a collision-limit estimate on PBE0-D3(BJ) run on gas-phase reaction In(NHtBu)3 → In(NHtBu)2 + NHtBu (remark: not checked against measurements) finished: maximum possible log10 k∞ at 200 °C, k∞ in s⁻¹ = -7.8, maximum possible log10 k∞ at 300 °C, k∞ in s⁻¹ = -2.9, maximum possible log10 k∞ at 400 °C, k∞ in s⁻¹ = 0.6
LAK on r²SCAN geometries run on a-In–Ga–Zn–O with cation ratio In:Ga:Zn = 2:2:1, Ga atom (bonded to 4 O; 2.42 Å from the defect) at interstitial H (charge +1; as a hydroxyl; nearest metals Ga at 2.4 Å, Ga at 2.4 Å, In at 2.9 Å, In at 3.1 Å and Ga at 3.1 Å) (remark: such values missed their lab check; a learned potential made the glass) finished: C_Q(⁷¹Ga) = -22.0 MHz
r²SCAN-D4//ωB97X-D3(BJ) run on gas-phase dissociative ionization e⁻ + AlMe(Me-amd) → Al(Me-amd)⁺ + CH3 + 2 e⁻, Me-amd: N,N'-dimethylacetamidinato (remark: not checked against measurements) finished: thermochemical reaction threshold ΔE(0 K) = 8.49 eV
LC-ωPBE-D3(BJ)/SMD//B3LYP-D4 run on aqueous-phase reaction [Si(OH)3(BH3)]⁻ + CH3C(O)OOH → [Si(OH)3(OBH3)]⁻ + CH3COOH, purely implicit solvation in pure water, undissociated molecules at 1 M (remark: checked against only a few measurements) finished: ΔrG(25 °C) = -482.0 kJ mol⁻¹
HSE06 on r²SCAN+rVV10 geometries run on a 5-layer stack of MoSe2 in AbA BcB AbA BcB AbA stacking, sites lettered from the bottom, anions in capitals (remark: not checked against measurements) finished: ΔV (electrostatic potential averaged over atomic sites, layer 2 − layer 1, counted from the bottom) = -36.9 mV, ΔV (electrostatic potential averaged over atomic sites, layer 3 − layer 2, counted from the bottom) = 45.0 mV, ΔV (electrostatic potential averaged over atomic sites, layer 4 − layer 3, counted from the bottom) = -45.0 mV, ΔV (electrostatic potential averaged over atomic sites, layer 5 − layer 4, counted from the bottom) = 36.9 mV
transition-state theory on r²SCAN+rVV10 run on amorphous SiO2 surface with an OH density of 4.1 nm⁻², reaction [C4H10O3P]* + Mo(CO)6 → [C4H10O3P]Mo(CO)5* + CO at a full inhibitor layer of butylphosphonic acid (bound by BuPO3H2 + OH* → PC4H10O3* + H2O; 3.4 per nm²), less one molecule per cell,, at a gas pressure of 10 Pa, in a 1.45 nm² simulation cell (remark: not checked against measurements; an unconfirmed saddle; one patch of a glass that a learned potential made; the separated products may be too high; the slab has a lower form; with estimated vibrations) finished: lg(r_net / s⁻¹) per site, competing pathways excluded, T = 150 °C = -5.6, lg(r_net / s⁻¹) per site, competing pathways excluded, T = 250 °C = -4.6, lg(r_net / s⁻¹) per site, competing pathways excluded, T = 350 °C = -3.8
ωB97M-V//ωB97X-D3(BJ) run on gas-phase dissociation Al(allyl)Me2⁻ → AlMe2⁻ + allyl (remark: not checked against measurements; the ion is at best metastable) finished: energy of dissociation at 0 K = 2.04 eV
a collision-limit estimate on CCSD(T)//PBE0-D3(BJ) run on the gas-phase reaction RuBr2 → RuBr + Br (remark: not checked against measurements; spin-orbit coupling is treated only roughly; the program warned about an electronic state) finished: maximum possible log10 k∞ at 200 °C, k∞ in s⁻¹ = -21.9, maximum possible log10 k∞ at 300 °C, k∞ in s⁻¹ = -15.2, maximum possible log10 k∞ at 400 °C, k∞ in s⁻¹ = -10.5
r²SCAN on r²SCAN+rVV10 geometries run on CoSi2(111) (bare, Si-Co-Si termination), surface Si atom (bonded to 3 Co and 3 Si, and to C of the adsorbate; 0.1 Å below the adsorbate-free surface's top heavy atom) beside intact adsorbed Pt(MeCp)Me3, surface coverage 0.91 nm⁻² finished: ground-state Bader charge of Si = 0.69 e, Bader charge of Si with the core hole (hole charge included) = -0.22 e
rev-vdW-DF2 run on reaction Ir(MeCp)(chd)* + O* → Ir(cyclo[CH2CHCHCHCHCH])(MeCp)* + OH* on Ir(111) precovered with 5.0 O per nm², 1.61 nm² cell, chd: 1,3-cyclohexadiene finished: dTS(C-H), breaking bond = 1.34 Å, H···O distance in the TS geometry (bond making) = 1.25 Å, magnitude of the TS imaginary frequency with the slab atoms held fixed = 1181 1/cm, q_ads(TS), net Bader charge = 0.02 e, zero-point energy contribution to the forward activation barrier = -0.12 eV
r²SCAN+rVV10 run on Si(100)-(2×1), with one F on each dimer atom, etch step F2(g) → F (on a further Si) + F (on its neighbour Ge and a further Si), with the surface's Ge-Si parted (the first reaction of F2 near the Si-Ge dimer bond of (*Ge)2(*GeF)SiF; Ge in place of three of the site's Si neighbours), 1.18 nm² cell (remark: not checked against measurements) finished: ΔE_ads before reaction (negative if bound) = -0.19 eV, energy change from the separated reactants to the product = -5.86 eV
scalar-relativistic r²SCAN run on free pair of neutral lanthanum and thallium atoms, lowest electronic state found, head-on collision, vs. center-of-mass energy (remark: not checked against measurements; r2SCAN's free La atom has a configuration that isn't the lowest in CCSD(T); lacks spin-orbit coupling, which matters here) finished: closest-approach distance at 1 eV = 2.344 Å, closest-approach distance at 3 eV = 2.186 Å, closest-approach distance at 10 eV = 1.922 Å, closest-approach distance at 30 eV = 1.636 Å, closest-approach distance at 100 eV = 1.312 Å
DLPNO-CCSD(T)/CBS//B3LYP-D4 plus ωB97M-V/SMD solvation run on reaction of Si(NH2)F2-NHSiH3 (SiN cluster model) with liquid water to break the Si-N bond, 3 additional explicit water molecules, pure water, associative mechanism (remark: this method missed its lab check; probably overstates the barrier, as another protonated group would leave first; another path, with a much lower barrier, may be taken instead; ωB97M-V's Si-N barriers are far below those from measured etch rates) finished: activation free energy at 25 °C (largest rise from the reactants or any earlier minimum) = 70.2 kJ mol⁻¹, log10 of the reaction rate per bond in 1/s from the Eyring equation for pure water at 25 °C = 0.5
harmonic transition-state theory on r²SCAN+rVV10//rev-vdW-DF2 run on fragmentation of surface-bound MoO(NH3) into surface-bound MoO and NH3 on the (001) face of beta-Mo2N terminated by molybdenum and nitrogen (remark: the same calculation in rev-vdW-DF2 missed its lab check on barriers) finished: log10 k_fwd (s⁻¹) at 200 °C = 0.9, log10 k_fwd (s⁻¹) at 300 °C = 3.1, log10 k_fwd (s⁻¹) at 400 °C = 4.6
HSE06 run on wz-AlN with a cation-site Dy concentration of 33.3%, fully relaxed, single Al32Dy16N48 SQS, single domain (remark: the same calculation in r2SCAN+rVV10 missed its lab check) finished: d33 = 15.6 pm/V, d31 = -6.9 pm/V, d15 = -5.2 pm/V, clamped-film piezoelectric coefficient d33,f along c = 8.46 pm/V
transition-state theory with Eckart tunneling on ωB97M-V//ωB97X-D3(BJ) run on gas-phase ligand exchange Ru(C2H5)Cp(CO)2 + AlH(CH3)2 → RuHCp(CO)2 + Al(C2H5)(CH3)2 (remark: not checked against measurements) finished: decadic logarithm of the fraction of reactive collisions in the infinite-pressure limit at 100 °C = -22.0, decadic logarithm of the fraction of reactive collisions in the infinite-pressure limit at 200 °C = -18.7, decadic logarithm of the fraction of reactive collisions in the infinite-pressure limit at 300 °C = -16.5, decadic logarithm of the fraction of reactive collisions in the infinite-pressure limit at 400 °C = -15.0